First-principles data

* MnTe6Ti2 (space group P-3m1), neutral Mn interstitial, 36-atom cell: BEEF-vdW density of states within about 0.4 eV of the Fermi level 0.681 states/eV per atom, spin polarisation near the Fermi level -1.03 %, net spin moment of the cell 15.54 μB, largest spin moment on one atom 3.727 μB